TiN(111) having a complete layer of O at the next N positions with H on one O in three, as against amorphous HfO₂ with 6.7 OH/nm², initial uptake of MoO2Cl2 after the inhibitor butylphosphonic acid (100 Pa; a full layer wherever it stays), precursor at 10 Pa; transition-state theory on rev-vdW-DF2//r2SCAN+rVV10 (no better than guessing on published processes) (remark: this method missed its lab check on sticking probabilities; first steps on ideal surfaces, not a film's selectivity; one patch of a glass that a learned potential made; the limits are for a further step that takes 1 s or no time; this approach missed its lab check on selectivity; uptake on HfO2 is rough; uptake on oxidised TiN is rough); lower limit of log10 of the uptake rate on oxidized TiN over that on HfO₂ at 250 °C: 5.0; lower limit of log10 of the uptake rate on oxidized TiN over that on HfO₂ at 400 °C: 3.9; lower limit of log10 of the uptake rate on oxidized TiN over that on HfO₂ at 550 °C: 3.2; log10(rox-TiN/r_HfO₂) upper bound (250 °C): 7.8; log10(rox-TiN/r_HfO₂) upper bound (400 °C): 7.1; log10(rox-TiN/r_HfO₂) upper bound (550 °C): 6.6